Within scalar-relativistic MP2, a pair of neutral Tc and Ir atoms in vacuum (lowest electronic state found, classical scattering, repulsive part of the potential, vs. center-of-mass energy) (remark: not checked against measurements; less sure, as one determinant describes the pair poorly; far from CCSD(T), as second order isn't enough) is found to have a diffusion cross section at 100 eV of 4.83 Å². a pair of neutral Ge and Os atoms in vacuum (lowest electronic state found, classical scattering, repulsive part of the potential, vs. center-of-mass energy) was studied in scalar-relativistic MP2 (remark: not checked against measurements; less sure, as one determinant describes the pair poorly), where its diffusion cross section at 100 eV equals 4.56 Å². an isolated pair of neutral Ni and Te atoms (lowest electronic state found, classical scattering by the repulsive part of the potential, by centre-of-mass energy) was studied in scalar-relativistic MP2 (remark: not checked against measurements; less sure, as one determinant describes the pair poorly; far from CCSD(T), as second order isn't enough), where its diffusion cross section at 100 eV equals 4.27 Å². Within scalar-relativistic ωB97M-V, a pair of neutral Se and Ta atoms in vacuum (lowest electronic state found, classical scattering, repulsive part of the potential, vs. center-of-mass energy) (remark: not checked against measurements) is found to have a diffusion cross section at 100 eV of 4.80 Å², a diffusion cross section at 300 eV of 3.06 Å², a diffusion cross section at 1000 eV of 1.71 Å² and a diffusion cross section at 3000 eV of 0.961 Å². Within scalar-relativistic Hartree-Fock, an isolated pair of neutral P and Ar atoms (lowest electronic state found, classical scattering by the repulsive part of the potential, by centre-of-mass energy) (remark: not checked against measurements) is found to have a diffusion cross section at 100 eV of 3.44 Å², a diffusion cross section at 300 eV of 1.88 Å², a diffusion cross section at 1000 eV of 0.801 Å² and a diffusion cross section at 3000 eV of 0.341 Å². Within scalar-relativistic Hartree-Fock, an isolated pair of neutral Be and As atoms (lowest electronic state found, classical scattering by the repulsive part of the potential, by centre-of-mass energy) (remark: not checked against measurements) is found to have a diffusion cross section at 100 eV of 2.01 Å², a diffusion cross section at 300 eV of 1.04 Å², a diffusion cross section at 1000 eV of 0.442 Å² and a diffusion cross section at 3000 eV of 0.169 Å². a pair of neutral Na and Te atoms in vacuum (lowest electronic state found, classical scattering, repulsive part of the potential, vs. center-of-mass energy) was studied in scalar-relativistic ωB97M-V (remark: not checked against measurements; the basis may hold a barely bound electron too tightly), where its diffusion cross section at 3000 eV equals 0.515 Å². Within scalar-relativistic MP2, a pair of neutral F and Ga atoms in vacuum (lowest electronic state found, classical scattering, repulsive part of the potential, vs. center-of-mass energy) (remark: not checked against measurements) is found to have a diffusion cross section at 100 eV of 2.49 Å², a diffusion cross section at 300 eV of 1.46 Å², a diffusion cross section at 1000 eV of 0.688 Å² and a diffusion cross section at 3000 eV of 0.314 Å². Within scalar-relativistic CCSD(T), a pair of neutral Lu and Pt atoms in vacuum (lowest electronic state found, classical scattering, repulsive part of the potential, vs. center-of-mass energy) (remark: not checked against measurements) is found to have a diffusion cross section at 100 eV of 5.13 Å² and a diffusion cross section at 300 eV of 3.50 Å². a pair of neutral Be and Cu atoms in vacuum (lowest electronic state found, classical scattering, repulsive part of the potential, vs. center-of-mass energy) was studied in scalar-relativistic r2SCAN (remark: not checked against measurements), where its diffusion cross section at 100 eV equals 1.69 Å², its diffusion cross section at 300 eV equals 0.914 Å², its diffusion cross section at 1000 eV equals 0.384 Å² and its diffusion cross section at 3000 eV equals 0.153 Å². Within scalar-relativistic PBE0, a pair of neutral F and Rh atoms in vacuum (lowest electronic state found, classical scattering, repulsive part of the potential, vs. center-of-mass energy) (remark: not checked against measurements) is found to have a diffusion cross section at 100 eV of 2.77 Å², a diffusion cross section at 300 eV of 1.67 Å², a diffusion cross section at 1000 eV of 0.868 Å² and a diffusion cross section at 3000 eV of 0.404 Å². Within scalar-relativistic PBE0, a pair of neutral Mo and Sn atoms in vacuum (lowest electronic state found, classical scattering, repulsive part of the potential, vs. center-of-mass energy) (remark: not checked against measurements) is found to have a diffusion cross section at 100 eV of 5.36 Å², a diffusion cross section at 300 eV of 3.35 Å², a diffusion cross section at 1000 eV of 1.87 Å² and a diffusion cross section at 3000 eV of 1.02 Å². a pair of neutral Mg and Al atoms in vacuum (lowest electronic state found, classical scattering, repulsive part of the potential, vs. center-of-mass energy) was studied in scalar-relativistic PBE0 (remark: not checked against measurements), where its diffusion cross section at 100 eV equals 2.46 Å², its diffusion cross section at 300 eV equals 1.35 Å², its diffusion cross section at 1000 eV equals 0.568 Å² and its diffusion cross section at 3000 eV equals 0.224 Å². a pair of neutral Li and Xe atoms in vacuum (lowest electronic state found, classical scattering, repulsive part of the potential, vs. center-of-mass energy) was studied in scalar-relativistic LDA (remark: not checked against measurements), where its diffusion cross section at 100 eV equals 2.49 Å², its diffusion cross section at 300 eV equals 1.26 Å², its diffusion cross section at 1000 eV equals 0.520 Å² and its diffusion cross section at 3000 eV equals 0.205 Å². Within scalar-relativistic PBE0, a pair of neutral Al and Sb atoms in vacuum (lowest electronic state found, classical scattering, repulsive part of the potential, vs. center-of-mass energy) (remark: not checked against measurements) is found to have a diffusion cross section at 100 eV of 3.87 Å², a diffusion cross section at 300 eV of 2.33 Å² and a diffusion cross section at 1000 eV of 1.19 Å². a pair of neutral Ca and Hg atoms in vacuum (lowest electronic state found, classical scattering, repulsive part of the potential, vs. center-of-mass energy) was studied in scalar-relativistic PBE0 (remark: not checked against measurements), where its diffusion cross section at 100 eV equals 4.66 Å², its diffusion cross section at 300 eV equals 2.85 Å², its diffusion cross section at 1000 eV equals 1.57 Å² and its diffusion cross section at 3000 eV equals 0.822 Å². a pair of neutral Te and Bi atoms in vacuum (lowest electronic state found, classical scattering, repulsive part of the potential, vs. center-of-mass energy) was studied in scalar-relativistic ωB97M-V (remark: not checked against measurements), where its diffusion cross section at 100 eV equals 6.25 Å², its diffusion cross section at 300 eV equals 4.08 Å², its diffusion cross section at 1000 eV equals 2.38 Å² and its diffusion cross section at 3000 eV equals 1.32 Å². Within scalar-relativistic r2SCAN, a pair of neutral Ge and Pt atoms in vacuum (lowest electronic state found, classical scattering, repulsive part of the potential, vs. center-of-mass energy) (remark: not checked against measurements) is found to have a diffusion cross section at 100 eV of 4.63 Å², a diffusion cross section at 300 eV of 3.06 Å², a diffusion cross section at 1000 eV of 1.73 Å² and a diffusion cross section at 3000 eV of 0.969 Å². Within scalar-relativistic ωB97M-V, a pair of neutral O and Ti atoms in vacuum (lowest electronic state found, classical scattering, repulsive part of the potential, vs. center-of-mass energy) (remark: not checked against measurements) is found to have a diffusion cross section at 100 eV of 1.98 Å², a diffusion cross section at 300 eV of 1.20 Å², a diffusion cross section at 1000 eV of 0.573 Å² and a diffusion cross section at 3000 eV of 0.233 Å². a pair of neutral Cu and Cd atoms in vacuum (lowest electronic state found, classical scattering, repulsive part of the potential, vs. center-of-mass energy) was studied in scalar-relativistic r2SCAN (remark: not checked against measurements), where its diffusion cross section at 100 eV equals 4.35 Å², its diffusion cross section at 300 eV equals 2.74 Å², its diffusion cross section at 1000 eV equals 1.48 Å² and its diffusion cross section at 3000 eV equals 0.796 Å². a pair of neutral C and Ca atoms in vacuum (lowest electronic state found, classical scattering, repulsive part of the potential, vs. center-of-mass energy) was studied in scalar-relativistic PBE0 (remark: not checked against measurements), where its diffusion cross section at 100 eV equals 1.96 Å², its diffusion cross section at 300 eV equals 1.11 Å², its diffusion cross section at 1000 eV equals 0.461 Å² and its diffusion cross section at 3000 eV equals 0.179 Å². an isolated Se⁰–Se⁰ atom pair (lowest electronic state found, classical scattering, repulsive part of the potential, vs. center-of-mass energy) was studied in scalar-relativistic PBE0 (remark: not checked against measurements), where its diffusion cross section at 100 eV equals 4.19 Å², its diffusion cross section at 300 eV equals 2.57 Å², its diffusion cross section at 1000 eV equals 1.41 Å² and its diffusion cross section at 3000 eV equals 0.737 Å². a pair of neutral Kr and Hf atoms in vacuum (lowest electronic state found, classical scattering, repulsive part of the potential, vs. center-of-mass energy) was studied in scalar-relativistic LDA (remark: not checked against measurements), where its diffusion cross section at 100 eV equals 5.04 Å², its diffusion cross section at 300 eV equals 3.16 Å², its diffusion cross section at 1000 eV equals 1.76 Å² and its diffusion cross section at 3000 eV equals 0.980 Å². Within scalar-relativistic PBE0, an isolated pair of neutral C and Ti atoms (lowest electronic state found, classical scattering by the repulsive part of the potential, by centre-of-mass energy) (remark: not checked against measurements) is found to have a diffusion cross section at 100 eV of 1.88 Å², a diffusion cross section at 300 eV of 1.09 Å², a diffusion cross section at 1000 eV of 0.474 Å² and a diffusion cross section at 3000 eV of 0.188 Å². Within scalar-relativistic CCSD(T), an isolated pair of neutral Ag and Ta atoms (lowest electronic state found, classical scattering by the repulsive part of the potential, by centre-of-mass energy) (remark: not checked against measurements) is found to have a diffusion cross section at 100 eV of 5.06 Å², a diffusion cross section at 300 eV of 3.33 Å², a diffusion cross section at 1000 eV of 1.97 Å² and a diffusion cross section at 3000 eV of 1.12 Å². Within scalar-relativistic Hartree-Fock, a pair of neutral Ba and Tl atoms in vacuum (lowest electronic state found, classical scattering, repulsive part of the potential, vs. center-of-mass energy) (remark: not checked against measurements) is found to have a diffusion cross section at 100 eV of 6.46 Å², a diffusion cross section at 300 eV of 4.11 Å², a diffusion cross section at 1000 eV of 2.38 Å² and a diffusion cross section at 3000 eV of 1.32 Å². Within scalar-relativistic r2SCAN, a pair of neutral Mg and I atoms in vacuum (lowest electronic state found, classical scattering, repulsive part of the potential, vs. center-of-mass energy) (remark: not checked against measurements) is found to have a diffusion cross section at 100 eV of 3.99 Å², a diffusion cross section at 300 eV of 2.33 Å², a diffusion cross section at 1000 eV of 1.18 Å² and a diffusion cross section at 3000 eV of 0.550 Å². a pair of neutral Fe and Ba atoms in vacuum (lowest electronic state found, classical scattering, repulsive part of the potential, vs. center-of-mass energy) was studied in scalar-relativistic PBE0 (remark: not checked against measurements), where its diffusion cross section at 100 eV equals 4.16 Å², its diffusion cross section at 300 eV equals 2.70 Å², its diffusion cross section at 1000 eV equals 1.52 Å² and its diffusion cross section at 3000 eV equals 0.804 Å². a pair of neutral Cu and As atoms in vacuum (lowest electronic state found, classical scattering, repulsive part of the potential, vs. center-of-mass energy) was studied in scalar-relativistic r2SCAN (remark: not checked against measurements), where its diffusion cross section at 100 eV equals 3.59 Å², its diffusion cross section at 300 eV equals 2.31 Å², its diffusion cross section at 1000 eV equals 1.27 Å² and its diffusion cross section at 3000 eV equals 0.646 Å². an isolated pair of neutral As and Au atoms (lowest electronic state found, classical scattering by the repulsive part of the potential, by centre-of-mass energy) was studied in scalar-relativistic MP2 (remark: not checked against measurements), where its diffusion cross section at 100 eV equals 4.80 Å², its diffusion cross section at 300 eV equals 3.18 Å², its diffusion cross section at 1000 eV equals 1.80 Å² and its diffusion cross section at 3000 eV equals 0.994 Å². an isolated Li⁰–Li⁰ atom pair (lowest electronic state found, classical scattering, repulsive part of the potential, vs. center-of-mass energy) was studied in scalar-relativistic r2SCAN (remark: not checked against measurements), where its diffusion cross section at 100 eV equals 0.606 Å², its diffusion cross section at 300 eV equals 0.212 Å² and its diffusion cross section at 1000 eV equals 0.0490 Å². Within scalar-relativistic r2SCAN, an isolated pair of neutral Fe and W atoms (lowest electronic state found, classical scattering by the repulsive part of the potential, by centre-of-mass energy) (remark: not checked against measurements) is found to have a diffusion cross section at 100 eV of 3.84 Å², a diffusion cross section at 300 eV of 2.57 Å², a diffusion cross section at 1000 eV of 1.53 Å² and a diffusion cross section at 3000 eV of 0.854 Å².